1. amorphous Ga-Zn-O with Ga:Zn = 1:5, H atom (neighbours Zn at 1.68 Å (which has 3 O), Zn at 1.74 Å (3 O); nearest O at 2.58 and 2.63 Å) at an O vacancy with one H 2.1 Å away (charge -1; as H on metal; the missing O was bonded to 1 Ga and 2 Zn; the metals nearest to the vacant site are Ga at 1.4 Å, Zn at 1.7 Å, Zn at 1.7 Å, Zn at 2.9 Å and Ga at 3.2 Å): r2SCAN (remark: such values missed their lab check, which had only other elements; a learned potential made the glass; metals trap two of the electrons, and in HSE06 such forms are almost never as stable as charge +1) ²H quadrupole coupling constant C_Q 0.053 MHz, η (EFG) 0.46
2. gas-phase oxidative addition RhCp(CO) + H2S → RhHCp(SH)(CO): transition-state theory with Eckart tunneling on PW6B95-D3(BJ)//ωB97X-D3(BJ) (remark: the same calculation in ωB97M-V missed its lab check on rates; in ωB97M-V at 300 °C it's limited by collisions, so only an upper bound; overstated, as the saddle lies below the reactants; may be far slower at low pressure) log10 k at 100 °C (high-pressure limit, k in cm³ molecule⁻¹ s⁻¹) -9.4, log10 k at 200 °C (high-pressure limit, k in cm³ molecule⁻¹ s⁻¹) -9.3, log10 k at 300 °C (high-pressure limit, k in cm³ molecule⁻¹ s⁻¹) -9.3, log10 k at 400 °C (high-pressure limit, k in cm³ molecule⁻¹ s⁻¹) -9.3
3. wurtzite BeO in P63mc, vacancy of Be, net spin 1 μB at charge -1 and 0 μB at charge -2: r2SCAN (remark: the carrier changes its orbital on the way; from an extrapolated curve; such barriers missed their lab check, and real ones can be far lower) classical h⁺ capture barrier (CCD curve crossing, q<sub>initial</sub> = -2) 0.58 eV
4. amorphous Ga-Zn oxide (Ga:Zn = 5:1), O atom (of a hydroxyl; neighbours Ga at 1.83 Å (which has 4 O), Ga at 2.06 Å (5 O); H at 0.973 Å; 0.97 Å from the defect) at interstitial H (charge +1; as a hydroxyl; nearest metals Ga at 2.4 Å, Zn at 2.6 Å, Ga at 2.6 Å, Zn at 3.1 Å and Ga at 3.1 Å), 1 eV broadening, energy scale calibrated to ZnO's measured peak: r2SCAN with a full core hole (remark: such values missed their lab check; a learned potential made the glass; includes a lasting rearrangement of the glass) O K-edge absorption threshold (taken at a cross-section of 0.25 Mb) 533.95 eV, E<sub>centroid</sub> (O K-edge XAS, 528–548 eV) 539.80 eV, O K-edge XANES peak energy (peak 1 of 3) 536.7 eV, energy of the 2nd of 3 maxima in the oxygen K-edge X-ray absorption spectrum 540.0 eV, O K-edge photoabsorption peak location (no. 3 of 3) 542.1 eV
5. ZrHfO<sub>4</sub> in No. 7, Hf-site Sc complexed with H at an interstitial site, polar orthorhombic phase, Hf and Zr in alternate (001) planes, charge +1, spin 1/2, about C1 symmetry, nucleus: Sc with 7 O at 2.05 to 2.32 Å and 1 H at 2.28 Å, part of the defect, 2.15 Å from the atom with the most spin: r2SCAN on HSE06 geometries atomic spin population (Voronoi partitioning) -0.013 electrons
6. AlAs in No. 216, (111)[11-2] shear at a constant hydrostatic pressure of 4 GPa, other stress components relaxed, stress and strain relative to the hydrostatic state: r2SCAN true stress in shear at 21% strain 4.76 GPa, true stress in shear at 24.5% strain 5.14 GPa, true stress in shear at 28% strain 5.46 GPa, true stress in shear at 31.5% strain 5.70 GPa, true stress in shear at 35% strain 5.80 GPa, true stress in shear at 38.5% strain 5.85 GPa
7. [CeF₄(H₂O)₃]⁻ in aqueous solution, distorted capped trigonal prismatic, doublet: B3LYP-D4/C-PCM with no outer waters d(O–H) of the most positively charged hydrogen 0.970 Å, ZPVE 198.3 kJ/mol, number of atoms directly bonded to the cerium atom 7
8. V_O in amorphous In-Al-Zn-O (In:Al:Zn = 3:1:2 at. ratio), averaged over 6 sites whose O site has 3 In and 1 Zn neighbours: HSE06 (remark: a learned potential made the glass; not checked against measurements; the RPA puts such levels lower in energy; some of its traps are shallow in r2SCAN, and may ionise in a larger cell) charge-state transition level (2+/0) under the CBM -0.15 eV, depth of the ε(+2/0) transition level below the CBM, after any downhill hop at each charge -0.30 eV
9. bare diamond(100), with symmetric dimers (2×1), surface C atom (bonded to 3 C, and to Si of the adsorbate; 0.2 Å above the adsorbate-free surface's top heavy atom) beside reacted SiCl4 (split into Cl3Si (on C) and Cl (on C)), coverage 0.99 per nm²: PBEsol ΔSCF on r2SCAN+rVV10 geometries (remark: its lab check passed, but had no case like this; other products may be lower) binding energy E<sub>b</sub> of the carbon 1s level with respect to the vacuum level of the surface without adsorbates (calibrated to one measured line) 290.88 eV, C 1s CLS relative to the substrate component -0.19 eV
10. Ge(100)-(2×1), with one I on each dimer atom, etch step (*Ge)2(*GeI)GeI + HI(g) → (*Ge)(*GeI)GeI2 + *GeH (HI breaking the Ge-Ge back bond), 1.28 nm² cell: r2SCAN+rVV10 Ge-I distance at the transition state (a bond that the reaction forms) 2.77 Å, Ge-H distance at the transition state (a bond that the reaction forms) 1.83 Å, iodine–hydrogen separation in the transition state for the bond that breaks 1.82 Å, TS bond distance of the Ge–Ge bond cleaved in the reaction 2.77 Å, ν<sub>imag</sub>(TS) (lower bound) 484 cm⁻¹
11. amorphous In-Ga-O with In:Ga = 3:1, O atom (bonded to 3 In and 1 Ga; 3.99 Å from the defect) at an O vacancy holding one H (charge +1; as H on metal; the missing O was bonded to 3 In and 1 Ga; nearest metals Ga at 2.0 Å, In at 2.1 Å, In at 2.2 Å, In at 2.4 Å and In at 3.6 Å): r2SCAN (remark: not checked against measurements; a learned potential made the glass; without the cell's charged background, about 0.2 eV higher per unit of positive charge; with the core hole its sign may differ) initial-state oxygen 1s core-electron binding energy minus its mean value in the film without defects -0.21 eV, initial-state O 1s core-level shift (CLS) from the same atom's binding energy in the pristine structure -0.01 eV
12. BP (F-43m) with 6.25% of the P atoms replaced by Te (2.7×10²¹ cm⁻³), periodic dopants in charge state q = 0, undoped lattice parameters from r2SCAN, w/o SOC: LAK on r2SCAN geometries (remark: the same calculation in HSE06 missed its lab check) optical mass for the same number of electrons added to the frozen bands of the undoped host 0.452 m_0, unscreened plasma energy E<sub>p</sub> for an equal density of conduction electrons in the frozen band structure of the undoped crystal 2.86 eV
13. Ru segregated at the Σ9 (221)[1-10] symmetric tilt grain boundary in fcc Rh, Rh substitutional site, 2.4 Å off the boundary plane, 1 solute/0.87 nm²: r2SCAN (remark: this method missed its lab check) E<sub>seg</sub> vs. substitutional solute in bulk Rh (E<sub>seg</sub> < 0: segregation favored) 0.09 eV
14. clean Cu(110), ordered monolayer of the carboxylic acid C13H26O2 (R-COOH → RCOO* + ½ H2, R = dodecyl), grafting density 5.58 molecules/nm², 1 per simulation cell: rev-vdW-DF2 (remark: not checked against measurements) substrate workfunction (WF) before SAM deposition 4.72 eV
15. cubic SrTiO3 in Pm-3m, Bi on Ti's site: HSE06 (remark: this charge state isn't settled) shortest Bi–O bond length, q = +1 2.03 Å, Δr(Bi) from the lattice site, q = +1 0.00 Å, shortest Bi–O bond length, q = -1 2.18 Å, Δr(Bi) from the lattice site, q = -1 0.04 Å
16. (Ga, P) co-doped monoclinic Hf<sub>0.5</sub>Zr<sub>0.5</sub>O<sub>2</sub> (P21/c) with 3.12% Ga and 3.12% P on the cation sites, relaxed lattice parameters and positions (zero stress), one Hf<sub>15</sub>Zr<sub>15</sub>GaPO<sub>64</sub> SQS, no configurational averaging: HSE06 (remark: not checked against measurements) shortest edge length of the pseudo-cubic unit cell 5.127 Å, intermediate pseudocubic lattice constant 5.161 Å, longest pseudocubic lattice parameter 5.350 Å
17. bare TiSi<sub>2</sub> (001) substrate (C54 phase), C atom (in C9H17N2Zr; bonded to H, 2 C and Zr; one of 5 alike) of reacted ZrCp(NMe2)3 (split into C9H17N2Zr (on Si and Ti) and C2H6N (on Ti)), surface concentration Γ = 0.64 nm⁻²: PBEsol ΔSCF on r2SCAN+rVV10 geometries (remark: not checked against measurements; the thin slab distorts; the surface is metastable, as it has a lower form; other products may be lower; a charge-transfer final state, so the main line may lie higher) core-level C 1s binding-energy shift (relative to C bonded to H, 2 C and Zr in gaseous ZrCp(NMe2)3, after adding the adsorbate-free surface's work function) -1.11 eV
18. HfSiO4 in I41/amd, F on O's site next to F on O's site, charge +1, spin 1/2, about C2 symmetry: r2SCAN on HSE06 geometries (remark: this charge is never the stable one) total net spin on fluorine atoms 0.22 electrons, total net spin on hafnium atoms 0.02 electrons, total net spin on oxygen atoms 0.19 electrons, total net spin on silicon atoms 0.57 electrons
19. non-polar Pbcn phase of HfO<sub>2</sub> with 3.12% of the cations replaced by Mg and 6.25% by Ta, relaxed lattice parameters and positions (zero stress), one Hf<sub>29</sub>Ta<sub>2</sub>MgO<sub>64</sub> SQS, no configurational averaging: PBEsol (remark: not checked against measurements) theoretical bandgap (counting any defect levels) 4.17 eV
20. interstitial Cl near the interface of HfO2/SiO2 on Si(001) (model 2), 1.7 Å into the amorphous SiO2 from interface 4, the lower (001) face of Si against SiO2, bonded to 1 Si at charge +1, bonded to 1 Hf + 1 Si at charge -1: HSE06 (remark: one site in one model; its rebonding leaves an atom further out short of a bond) spin-only total magnetic moment of the supercell, charge state +1 0.00 μ_B, nearest-neighbor distance of the Cl atom, to Si, charge state +1 2.038 Å, IAO charge of the Cl atom, charge state +1 -0.26 e
21. SiHI<sub>2</sub> on Ru/Si-terminated RuSi(110) (CsCl type) with 12.3 F/nm² precoverage, in-plane cell area 0.97 nm²: rev-vdW-DF2 (remark: the surface itself rearranges; the layer rearranges into a lower form than its reference; the layer has a lower arrangement that the search missed; may include a further rebuilding of the surface) nearest-neighbour Si_ads–Ru_surf distance 2.41 Å, shortest bond from adsorbate Si to surface Si 2.58 Å, nearest-neighbour H_ads–Ru_surf distance 1.78 Å, nearest-neighbour I_ads–Ru_surf distance 2.84 Å, nearest-neighbour I_ads–Si_surf distance 3.11 Å, length of the longest I-Si bond within the adsorbed species 2.63 Å
22. wurtzite AlN co-doped with In (8.33% of cation sites) and Lu (8.33% of cation sites), stress-free, single Al<sub>40</sub>In<sub>4</sub>Lu<sub>4</sub>N<sub>48</sub> special quasirandom structure, lowest-barrier path found without constraints for polarization reversal in 48 formula units: r2SCAN+rVV10 (remark: not checked against measurements) ΔE<sub>sw</sub> (switching barrier) 86.5 meV per formula unit
23. In-Ga-Zn oxide (amorphous, 10:1:1 metal atomic ratio), O atom (bonded to 1 In and 3 Zn; 3.29 Å from the defect) at an O vacancy holding one H (charge -1; as H on metal; the missing O was bonded to 3 In and 1 Zn; nearest metals In at 2.1 Å, In at 2.1 Å, Zn at 2.2 Å, In at 2.6 Å and Zn at 3.7 Å): r2SCAN (remark: not checked against measurements; a learned potential made the glass; it may ionize in a larger cell; metals trap two of the electrons, and in HSE06 such forms are almost never as stable as charge +1; without the cell's charged background, about 0.2 eV higher per unit of positive charge; with the core hole its sign may differ) initial-state oxygen 1s core-electron binding energy minus its mean value in the film without defects -0.01 eV, initial-state O 1s core-level shift (CLS) from the same atom's binding energy in the pristine structure 0.10 eV
24. In-Ga-Zn oxide (amorphous, 3:2:1 metal atomic ratio), O atom (bonded to 3 In and 1 Ga at 1.98 to 2.32 Å), undefected host, quenched structure no. 7: r2SCAN with semicore states (remark: such values missed their lab check; a learned potential made the glass; the sign means little, as η is near 1) ¹⁷O quadrupolar coupling constant C_Q -2.49 MHz